Simulation summary

reaction SbCl2(NiPr2)(g) → SbCl2(g) + NiPr2(g) / PBE0-D3(BJ)//ωB97X-D3(BJ) (remark: not checked against measurements) / bond cleavage energy at 0 K 2.31 eV
e⁻ + Mn(OH)(Me-amd) → Mn(OH)⁻ + Me-amd DEA reaction of the free molecule, Me-amd: N,N'-dimethylacetamidinato / r²SCAN-D4//ωB97X-D3(BJ) (remark: not checked against measurements) / 0 K thermochemical threshold energy 2.85 eV
gas-phase dissociation ZrH(vinyl)3 → ZrH(vinyl)2 + C2H3 / r²SCAN-D4//ωB97X-D3(BJ) (remark: not checked against measurements) / bond cleavage energy at 0 K 3.24 eV
boundary diffusion of Si in hcp Ru along the (11-23)[1-100] symmetric tilt boundary / DFT-PBEsol (remark: the same calculation in r2SCAN missed its lab check) / Si–V pair migration energy along [1-100] (Ru sites) 1.46 eV / Si–V pair migration energy along [11-2-2] (Ru sites) 1.46 eV / activation energy for migration of the Si interstitial or interstitialcy along [1-100] 0.98 eV / activation energy for migration of the Si interstitial or interstitialcy along [11-2-2] 2.09 eV
diamond cubic Si in Fd-3m, Ga-Se pair (Ga_Si–Se_Si), charge 0, spin 1/2, about C3v symmetry, nucleus: Ga with 3 Si at 2.38 Å and 1 Se at 2.63 Å, part of the defect, 4.11 Å from the atom with the most spin / hybrid DFT (HSE06) (remark: probably depends on the cell's size) / local spin population from Voronoi analysis 0.026 electrons / s-projected spin magnetization within the atom's PAW sphere 0.001 electrons / site-projected net spin of p character (PAW sphere) 0.014 electrons
manganese substituted for scandium at the symmetrical Σ11 (113)[1-10] tilt boundary in Al3Sc with the L1_2 structure, optimal segregation site, A = 1.11 nm² per solute atom / DFT (r2SCAN) / r_min(Mn–Al) measured from the solute 2.64 Å / r_min(Mn–Sc) measured from the solute 2.94 Å / Bader charge on the Mn solute atom -0.32 e / Hirshfeld-projected local moment on the Mn impurity atom 3.41 Bohr magnetons / V_Voronoi of the Mn solute 16.7 Å³
hydroxylated (001) surface of monoclinic HfO2 with 7.6 bridging OH groups per nm², surface Hf atom (bonded to 6 O, and to N of the adsorbate; 1.0 Å below the adsorbate-free surface's top heavy atom) beside reacted ZrCp(NMe2)3 (turned into C11H24N3Zr (with H from the slab, on Hf and O)), adsorbed at a surface density of 0.95 × 10¹⁴ per cm² / r²SCAN ΔSCF on r²SCAN+rVV10 geometries (remark: its lab check passed, but had no case like this; its calibration, in a metal, may not carry over; other products may be lower; less sure for a transition metal in a compound) / EB(Hf 4f7/2) (adsorbate-free surface E_vac = 0, calibrated to one experimental line) 21.53 eV
a single Ir adatom at a B step (with a triangular microfacet) of Re(0001) / transition-state theory on PBEsol with r²SCAN+rVV10's prefactor (remark: the same calculation in r2SCAN+rVV10 missed its lab check on barriers; the prefactor is assumed, and may be tenfold off) / exchange rate per path for step descent at 25 °C 1100 s⁻¹ / exchange rate per path for step descent at 100 °C 84000 s⁻¹ / exchange rate per path for step descent at 250 °C 1.2e+07 s⁻¹ / exchange rate per path for step descent at 400 °C 1.9e+08 s⁻¹